gaseous Se(NH2)(NHtBu), name: amido(tert-butylamido)selenium by r²SCAN-D4//ωB97X-D3(BJ) (remark: not checked against measurements; the ion is at best metastable) => adiabatic ionisation energy 7.18 eV, adiabatic EA 0.11 eV, vertical photodetachment energy of the anion 1.37 eV
gaseous Sc(NMe2)(OH), name: (dimethylamido)(hydroxo)scandium by ωB97M-V//ωB97X-D3(BJ) (remark: not checked against measurements) => adiabatic ionisation energy 5.52 eV
gaseous GaCl(hmds), name: (bis(trimethylsilyl)amido)chlorogallium by ωB97M-V//ωB97X-D3(BJ) (remark: not checked against measurements) => adiabatic ionisation energy 6.47 eV
gaseous MnCp(CO)2(NCMe), name: (acetonitrile)dicarbonyl(cyclopentadienyl)manganese by PBE0-D3(BJ)//ωB97X-D3(BJ) (remark: not checked against measurements; the double hybrid and the other functionals disagree) => adiabatic ionisation energy 6.14 eV
gaseous La(OAc)2, name: bis(acetato)lanthanum by ωB97M-V//ωB97X-D3(BJ) (remark: not checked against measurements) => adiabatic ionisation energy 4.81 eV
gaseous Sb(iPr)2, name: diisopropylantimony by ωB97M-V//ωB97X-D3(BJ) (remark: not checked against measurements) => adiabatic ionisation energy 7.06 eV
gaseous SeCl(NHtBu), name: (tert-butylamido)chloroselenium by ωB97M-V//ωB97X-D3(BJ) (remark: not checked against measurements; the ion is at best metastable) => adiabatic ionisation energy 8.10 eV
gaseous InF3(NCMe), name: (acetonitrile)trifluoroindium by ωB97M-V//ωB97X-D3(BJ) (remark: not checked against measurements; unsure, as CCSD(T) disagrees) => adiabatic ionisation energy 11.31 eV
gaseous YCl(NMe2), name: chloro(dimethylamido)yttrium by ωB97M-V//ωB97X-D3(BJ) (remark: not checked against measurements) => adiabatic ionisation energy 5.68 eV
gaseous PMe2(tBu), name: (tert-butyl)dimethylphosphine by PBE0-D3(BJ)//ωB97X-D3(BJ) (remark: not checked against measurements) => adiabatic ionisation energy 7.30 eV
gaseous WCl5(NEt2), name: pentachloro(diethylamido)tungsten by B2GP-PLYP-D3(BJ)//ωB97X-D3(BJ) (remark: not checked against measurements; the ion is at best metastable) => adiabatic ionisation energy 8.70 eV
gaseous Ti(NCO)(NMe2)2, name: bis(dimethylamido)(isocyanato)titanium by ωB97M-V//ωB97X-D3(BJ) (remark: not checked against measurements) => adiabatic ionisation energy 6.56 eV
gaseous Mo(NtBu)Cl, name: (tert-butylimido)chloromolybdenum by CCSD(T)//ωB97X-D3(BJ) (remark: not checked against measurements) => adiabatic ionisation energy 7.41 eV, electron affinity at the fixed neutral geometry 1.21 eV, adiabatic EA 1.34 eV, vertical photodetachment energy of the anion 1.33 eV
gaseous MoO2Cl(thf), name: chlorodioxo(tetrahydrofuran)molybdenum by ωB97M-V//ωB97X-D3(BJ) (remark: not checked against measurements) => adiabatic ionisation energy 7.10 eV
gaseous AlMe2(hmds), name: (bis(trimethylsilyl)amido)dimethylaluminium by B2GP-PLYP-D3(BJ)//ωB97X-D3(BJ) (remark: not checked against measurements) => adiabatic ionisation energy 7.97 eV
gaseous Se(NH2)(NEt2), name: amido(diethylamido)selenium by r²SCAN-D4//ωB97X-D3(BJ) (remark: not checked against measurements; the ion is at best metastable) => adiabatic ionisation energy 6.97 eV, adiabatic EA 0.20 eV, vertical photodetachment energy of the anion 1.48 eV